Calculated properties

Q: What does r2SCAN+U give for AgCoF5 [C2/c, #15]?
A: The pressure coefficient of the highest-frequency mode is 3.3 cm-1/GPa, the mode Grüneisen parameter γ of the highest optical phonon is 0.19, the lowest mode Grüneisen constant from 50 cm-1 upwards is -1.8 and the bulk modulus (K) is 32 GPa.

Task: estimate the r2SCAN meta-GGA result for Ca2NAt [R-3m, #166] (at 300 K).
Answer: wavenumber below which vibrational modes carry 50% of the heat current 50 cm⁻¹ and wavenumber below which vibrational modes carry 90% of the heat current 185 cm⁻¹

Task: estimate the r2SCAN meta-GGA result for Ca2ZrTiGe2O10 [P-1, #2] (remark: without LO-TO splitting).
Answer: highest phonon wavenumber at q = 0 (without LO–TO splitting) 873 cm⁻¹

Q: What does r2SCAN+SOC give for electron carriers in Li3LaBi2 [P-3m1, #164] (remark: The undoped crystal's own electrons and holes change the coefficient by 10 μV/K or more up to 10¹⁹ per cm³ at 300 K, up to 10²⁰ at 600 K and up to 10²⁰ at 900 K, and the second set's often at heavier doping and lower temperature too. Those values hang on the overlap, and on giving electrons and holes the same relaxation time. r2SCAN can close a real gap. HSE06 gives these bands no gap)?
A: The Seebeck coefficient at 600 K and a carrier concentration of 1e+18 cm⁻³ is -18 μV K⁻¹, the Seebeck coefficient at 600 K and a carrier concentration of 1e+19 cm⁻³ is -36 μV K⁻¹, the Seebeck coefficient at 600 K and a carrier concentration of 1e+20 cm⁻³ is -134 μV K⁻¹ and the Seebeck coefficient at 600 K and a carrier concentration of 1e+21 cm⁻³ is -86 μV K⁻¹.

Q: What does r2SCAN meta-GGA give for Mn2VSe4 [C2/m]?
A: The Se rms displacement from equilibrium along a, ⟨u_a²⟩^(1/2), at 298 K is 0.100 angstrom, the rms vibrational amplitude of Se in the b direction at 298 K is 0.097 angstrom and the √⟨u_c²⟩ of Se at 298 K is 0.092 angstrom.

Q: What does r2SCAN meta-GGA give for SiC [P3m1, #156]?
A: The explicit (electron-phonon) part of the temperature derivative of the energy gap at room temperature is -0.20 meV/K, the band gap ZPR at fixed lattice parameters is -194 meV and the fixed-lattice el-ph ΔEg(300 K) including ZPR is -221 meV.

Task: estimate the r2SCAN+rVV10 result for TeO2 [C2/c, #15] (at 600 K).
Answer: wavenumber below which vibrational modes carry 50% of the heat current 59 cm⁻¹ and wavenumber below which vibrational modes carry 90% of the heat current 333 cm⁻¹

Task: estimate the r2SCAN meta-GGA result for Ba2CrN3 [P-1, #2] (at 300 K).
Answer: wavenumber below which vibrational modes carry 50% of the heat current 42 cm⁻¹ and wavenumber below which vibrational modes carry 90% of the heat current 137 cm⁻¹